Formula; Space group; System; Theory; Calculated band gap at the surface [eV]
Cd2SnAs4; Pnma; (100) surface, ending in As over Cd2SnAs; r2SCAN+rVV10; 0.00
PdAg2F4 (301) surface; #139; terminated by 2 F (out of AgF2) over Ag (out of AgF2) and Pd; r²SCAN; 1.76
Bi4Si3O12 (110) surface; #220; terminated by a half-occupied layer of O over a half-occupied layer of Bi, a half-occupied layer of O, Si, 2 O, Bi, O, O, Si, O, O, Bi, 2 O, Si and 2 O; r²SCAN; 3.25
ordered In1.5Ga0.5O3 (10-11) surface; #148; terminated by a half-occupied layer of Ga over O; r²SCAN; 0.95